{"formula": "YHOSe(100) surface", "sg": "P2₁/m", "case": "20.6-Å-thick slab", "xc": "HSE06 hybrid DFT", "calculated smallest direct gap [eV]": 3.635}
{"formula": "Sc₄AsTe₃", "sg": "Cmmm", "xc": "DFT-LDA", "density of states within about 0.4 eV of the Fermi level [states/eV per atom]": 0.597}
{"formula": "wurtzite GaN", "sg": "P63mc", "case": "Cl substituting for N, 5.56% Cl", "xc": "r²SCAN-L", "remark": "doubtful", "net spin moment of the cell [μB]": 0.222, "largest spin moment on one atom [μB]": 0.012}
{"formula": "Ta₂Mn₂NbNi", "sg": "C2/m", "xc": "BEEF-vdW", "remark": "doubtful: it includes the strain energy of another functional's geometry", "energy of mixing from Ta2Nb3Ni and Ta2Mn3Ni in the R-3m structure [meV/atom]": 30.95}